DFT results

Q: What does r2SCAN+rVV10 give for a C atom (in a molecule with no bond to the surface; bonded to 3 H and Hf; C-Hf 2.27 Å) of intact adsorbed HfCp2Me2 on amorphous SiO₂ surface at a coverage of 4.1 OH per nm² (surface coverage 0.69 nm⁻²) (remark: one small patch, and a learned potential made the glass; the surface is metastable, as it has a lower form)?
A: The bond length C-H is 1.10 Å and the height above the adsorbate-free surface's top heavy atom is 2.0 Å.